Simulation summary

At the r²SCAN+rVV10 level, Rb3Bi2As (space group C2/c, No. 15) shows an electric field gradient Vzz at Bi of -96.6 ×10²¹ V/m², an asymmetry parameter of the electric field gradient at Bi of 0.73, an absolute value of eQV_zz/h at the bismuth nucleus of 986 MHz, a maximum bismuth nuclear quadrupole resonance (NQR) frequency of 157 MHz, an electric field gradient Vzz at As of -24.6 ×10²¹ V/m² and an asymmetry parameter of the electric field gradient at As of 0.75.
At the DFT (r2SCAN) level, Li6Zn3(BO3)4 (space group P-1, No. 2) shows an avg. Bader vol. (Li) of 3.0 Å3, an avg. Bader vol. (Zn) of 10.8 Å3, an avg. Bader vol. (B) of 1.6 Å3 and an avg. Bader vol. (O) of 16.0 Å3.
At the r²SCAN+rVV10 level, Rb2TmYTe4 (space group P2/m, No. 10) shows a hole eff. mass (a direction) of 0.38 mₑ, a hole mass along the b-axis of 0.38 mₑ and a hole effective mass mh* normal to the (001) plane of 2.6 mₑ.
According to hybrid DFT (HSE06), Mn6VO12 (space group R-3, No. 148) has a maximum absolute local magnetic moment on Mn (atomic-sphere integration) of 3.30 μ_B and a maximum absolute local magnetic moment on V (atomic-sphere integration) of 0.23 μ_B.
At the DFT (r2SCAN) level, La2Pd2Au (space group Cmmm, No. 65) shows an ε2 at 0.5 eV excluding the intraband (Drude) term of 52, an ε2 at 0.75 eV excluding the intraband (Drude) term of 32, an ε2 at 1 eV excluding the intraband (Drude) term of 23, an ε2 at 1.25 eV excluding the intraband (Drude) term of 20, an ε2 at 1.5 eV excluding the intraband (Drude) term of 14 and an ε2 at 2 eV excluding the intraband (Drude) term of 11.
At the DFT (r2SCAN) level, ordered Ba0.25Sr0.5Ca0.25 (space group Pmmm, No. 47) shows a magnetic moment of 0.00 Bohr magnetons per atom.
According to DFT (r2SCAN), Ni12Ga3Sn (space group P4/mmm, No. 123) has a Sn 5s PDOS per atom integrated over occupied states of 1.4, an occupied Sn 5s band centre relative to EF of -8.60 eV, a Sn 5p PDOS per atom integrated over occupied states of 2.9 and an occupied Sn 5p band centre relative to EF of -4.67 eV.
At the hybrid DFT (HSE06) level, BaSrYNbO6 (space group P-1) shows a computed Eg^dir of 4.75 eV and a computed band-gap energy (incl. SOC) of 4.72 eV.